| formula | space group | system | theory | result |
|---|---|---|---|---|
| (110) wolframite-type magnesium molybdate surface | P2/c | 7.2 Å film | DFT (PBEsol) | γ_surf 0.77 J/m2 |
| Co4NbSc | F-43m | neutral point defect Nb_Sc, 24-atom cell, from the pure elements | DFT (PBEsol) | E_f 0.46 eV |